## trigonal La2PdPt3Al2 in #156
r²SCAN results
states at Fermi level with spin-orbit coupling: 0.46 per eV per atom

## orthorhombic NaBaVO4 (sodium barium orthovanadate) in #63
r²SCAN results
electron density of states mass: 1.9 m_e
effective density of conduction states at 300 K: 6.6e+19 per cm³
distance to the next conduction band: 0.13 eV
hole mass: 2.5 m_e
hole density of states mass: 2.6 m_e
effective density of valence states at 300 K: 1e+20 per cm³

## monoclinic Cu2HgSnTe3Se in #8
r²SCAN+rVV10 results
shear modulus: 20.3 GPa
Young's modulus: 54.0 GPa
Poisson ratio: 0.33
density: 6.66 g/cm³
hydrostatic bulk modulus: 54.3 GPa
universal anisotropy index: 0.86

## rhombohedral ordered K0.5Li0.5GaH4 in #148
r²SCAN results
mean Bader basin volume (K): 21.7 Å³
mean Bader basin volume (Li): 3.9 Å³
mean Bader basin volume (Ga): 16.1 Å³
mean Bader basin volume (H): 12.1 Å³

## monoclinic Tl3BiPu2Te6 in #12
r²SCAN+rVV10 results
electron density of states mass: 7.0 m_e
effective density of conduction states at 300 K: 4.6e+20 per cm³
distance to the next conduction band of its spin: 0.01 eV
hole mass: 0.69 m_e
hole density of states mass: 0.65 m_e
effective density of valence states at 300 K: 1.3e+19 per cm³

## Zr2Ag2GeSiAs2 in P-4m2
r²SCAN results
electrons per atom (filled shells, Ge 4p): 2.8
band centre from the Fermi level (filled shells, Ge 4p): -3.61 eV
electrons per atom (filled shells, Si 3p): 2.7
band centre from the Fermi level (filled shells, Si 3p): -3.50 eV
electrons per atom (filled shells, As 4s): 1.6
band centre from the Fermi level (filled shells, As 4s): -11.75 eV

## monoclinic Cs6AtBr5 in #12
r²SCAN shifted to the HSE06 gap+SOC results
refractive index at long wavelengths: 1.66
electronic permittivity: 2.75
refractive index at 589 nm: 1.69
birefringence at long wavelengths: 0.001
birefringence at 589 nm: 0.001
Abbe number: 29

## orthorhombic YbSc2Bi in #63
r²SCAN+rVV10 results
formation energy: -0.6 eV per atom

## tetragonal EuCu2Ge2 in #139
r²SCAN results
interband ε2 (0.5 eV): 95
interband ε2 (0.75 eV): 49
interband ε2 (1 eV): 20
interband ε2 (1.25 eV): 11
interband ε2 (1.5 eV): 9.0
interband ε2 (2 eV): 14

## rhombohedral Hf2Mn3Ge in #166
r²SCAN results
quadrupole coupling size (Mn): 26.5 MHz
highest NQR line (Mn): 7.37 MHz
field gradient Vzz (Ge): 3.38 ×10²¹ V/m²
field gradient's asymmetry (Ge): 0.86
quadrupole coupling size (Ge): 16.0 MHz
highest NQR line (Ge): 2.50 MHz

## orthorhombic Pt3Sn2Bi in #63
r²SCAN results
bulk modulus: 133 GPa

## TiS2 in P63mc
r²SCAN+rVV10 results
bulk over shear modulus: 1.63
longitudinal sound speed: 4.83 km/s
transverse sound speed: 2.81 km/s
mean sound speed: 3.12 km/s
Debye temperature: 344 K
minimum lattice thermal conductivity: 0.80 W/(m K)
experiment: TiS2 (P-3m1): Debye temperature = 234 K (powder, calorimetric, from T^3 term, counting one atom per formula unit, low-temperature heat capacity)

## ScCrC2 in P63/mmc
r²SCAN results
elastic constant (C11): 345 GPa
elastic constant (C12): 107 GPa
elastic constant (C13): 99.0 GPa
elastic constant (C33): 417 GPa
elastic constant (C44): 159 GPa

## tetragonal TaNbWMn in #99
r²SCAN results
colour CIELAB (L*): 79
colour CIELAB (a*): 1
colour CIELAB (b*): -1
colour CIELAB (C*): 2

## C12H30N4O4 in P-1
r²SCAN+rVV10 results
volume: 8 Å³ per atom

## Li2Sr4Al2Ta2ON8 in P21/c
r²SCAN shifted to the HSE06 gap results
onset of direct absorption at 1 per μm: 4.21 eV
computed onset above band gap: 0.45 eV
onset of direct absorption at 10 per μm: 4.42 eV
direct absorption at 589 nm: 0.00 per μm
efficiency of an ideal solar cell 0.5 μm thick by direct absorption: 0.0 %